First-principles data

We ran DFT (r2SCAN) on B substituting for C (next to 1 Hf, 2 Nb and 3 Ta) in Hf2Ta2NbC5 (space group C2/m) (1 in 15) and found that its lattice constant a is 10.65 Å, its lattice constant b is 3.209 Å, its lattice constant c is 7.861 Å, its mean distance from the doped site to its 6 nearest neighbours is 2.276 Å and its change in volume per atom is 0.574 %.
When Cu substituting for Mg in MgIrAl2 (space group Fm-3m) (1 in 8) is calculated with DFT-PBE, the lattice constant a is 6.194 Å, the mean distance from the doped site to its 8 nearest neighbours is 2.583 Å and the change in volume per atom is -0.907 %.
When As2 B5 N3 (space group R3m, no. 160) is calculated with DFT-PBEsol, the lattice constant a is 2.908 Å and the lattice constant c is 36.02 Å.
We ran DFT-PBEsol on an Au-on-Pt substitution in MnP-type PtSi (on 1 of 16 sublattice sites) and found that its lattice constant a is 5.595 Å, its lattice constant b is 3.626 Å, its lattice constant c is 5.914 Å, its mean distance from the doped site to its 10 nearest neighbours is 2.704 Å and its change in volume per atom is 0.779 %.
When an Al-on-Si substitution (site 1 of 2) in Hf1 O4 Si1 (space group P21, no. 4) (on 1 of 4 sublattice sites) is calculated with DFT-PBEsol, the lattice constant a is 8.079 Å, the lattice constant b is 8.141 Å, the lattice constant c is 8.024 Å, the mean distance from the doped site to its 4 nearest neighbours is 1.749 Å and the change in volume per atom is 5.634 %.
When Cd1 Mn1 O2 (space group C2/m, no. 12) is calculated with DFT-PBE, the lattice constant a is 5.661 Å, the lattice constant b is 3.229 Å and the lattice constant c is 5.756 Å.
When C1 Si2 (space group Fd-3m, no. 227) is calculated with DFT-PBEsol, the lattice constant a is 8.061 Å, the density is 3.458 g/cm³, the mean distance to the nearest neighbour is 2.037 Å and the shortest distance between two atoms is 2.037 Å.
We ran DFT-PBEsol on a Cu-on-Fe substitution (next to 6 Fe and 6 Pd) in Co3 Fe1 Pd2 (space group P3m1, no. 156) (25% Cu-doped) and found that its lattice constant a is 2.598 Å, its lattice constant c is 24.86 Å, its mean distance from the doped site to its 12 nearest neighbours is 2.619 Å and its change in volume per atom is -0.059 %.